DFT-r2SCAN predicts that BN (boron nitride) in #216 has a ρ of 3.50 g/cm³, an energy above the lowest-energy combination of other phases of 59 meV atom⁻¹ and a cohesive energy per atom of 6.81 eV atom⁻¹. In the lab, it shows a density of 3480 kg/m³ (cubic (β)) and a cohesive energy of 309 kcal/mol (cubic, four-coordinate structure).